DFT results

HSE12s predicts that NbMoAg2Al4 (P-4m2) (on the lattice of NbMoCu2Al4) has a theoretical electronic band gap of 0.00 eV.

HSE12s predicts that TaMoIr2 (I-4m2) has a theoretical electronic band gap of 0.00 eV.

HSE predicts that CaAs2S3O (Cm) has a theoretical electronic band gap of 1.96 eV.

HSE gives La2Pd2O5 (P42/m) (+1.5% shear strain between [001] and [110]) a theoretical electronic band gap of 2.86 eV.

HISS gives CsLiPdO2 (C2/m) a theoretical electronic band gap of 3.04 eV.

HSE gives MoNi (P4/nmm) (on the lattice of TaNi) a theoretical electronic band gap of 0.00 eV.

GGA-PBEsol predicts that MnZnGa (P4/nmm) has a theoretical electronic band gap of 0.00 eV.

HISS predicts that ordered Ga1.5Al0.5NP (Cmm2) has a theoretical electronic band gap of 0.85 eV.

HSE predicts that Sc2IrZn (Fm-3m) has a theoretical electronic band gap of 0.00 eV.

HSE predicts that GaAl2PAs2 (I-4m2) (+3.6% biaxial strain in the (001) plane) has a theoretical electronic band gap of 1.70 eV.

HSE gives Ba2SrCdS4 (Cmmm) a theoretical electronic band gap of 2.27 eV.

r2SCAN+D3(BJ) gives Sc2H2FBr3 (P3m1) a theoretical electronic band gap of 3.20 eV.

SCAN+rVV10 predicts that ordered CuGaTe1.5Se0.5 (C2) has a theoretical electronic band gap of 0.43 eV.

MS2 predicts that inverse perovskite Sc3AlC has a theoretical electronic band gap of 0.00 eV.

HSE gives MgAg2SnS4 (P-42m) a theoretical electronic band gap of 1.63 eV.

HSE gives NbMo (Fd-3m) (on the lattice of VMo) a theoretical electronic band gap of 0.00 eV.

GGA-PBEsol predicts that Mg6HfO8 (Fm-3m) (on the lattice of Mg6GeO8) has a theoretical electronic band gap of 4.77 eV.

HISS+SOC gives La2SeSCl2 (Pmn2_1) a theoretical electronic band gap of 2.62 eV.

HSE predicts that ordered In0.5Ga0.5BAs2 (Amm2) (on the lattice of InGaB2P4) (remark: doubtful) has a theoretical electronic band gap of 0.33 eV.

HSE predicts that NbCo2Cu (P4/mmm) has a theoretical electronic band gap of 0.00 eV.

LAK predicts that LuZr3N4 (Pm-3m) has a theoretical electronic band gap of 0.00 eV.

HSE gives Ta2NbB6 (P6/mmm) a theoretical electronic band gap of 0.00 eV.

GGA-PBEsol gives NbO2 (C2/m) a theoretical electronic band gap of 0.00 eV. In experiments on NbO2 (I41/a), the band gap is 0.88 eV.

HSE gives ordered Mg0.5Zn0.5O (P4/mmm) (at 15 GPa) a theoretical electronic band gap of 3.81 eV. Experimentally, Mg0.5Zn0.5O (alloy) has a band gap of 4.5 eV (film, metastable solid solution).

r2SCANh predicts that AgAuBr2Cl2 (P-1) has a theoretical electronic band gap of 1.23 eV.

DFT-LDA predicts that Ge3ScGaTe6 (R3m) has a theoretical electronic band gap of 0.00 eV.

MS-B86bl predicts that WNi3MgZn (I4/mmm) has a theoretical electronic band gap of 0.00 eV.

LDA+U gives Na3TiF7 (R3m) a theoretical electronic band gap of 4.38 eV.

WC predicts that AlPbO3 (P-31m) has a theoretical electronic band gap of 0.22 eV.

HSE gives ordered Sc0.25Ga0.25Al0.5N (Pm) (-1.5% biaxial strain in the (100) plane, other dimensions held) a theoretical electronic band gap of 4.56 eV.

HISS predicts that TaSi5Mo2Ru4 (I4/mmm) has a theoretical electronic band gap of 0.00 eV.

HSE gives ScRhPt2 (P4/mmm) (+2% uniaxial strain along [100]) a theoretical electronic band gap of 0.00 eV.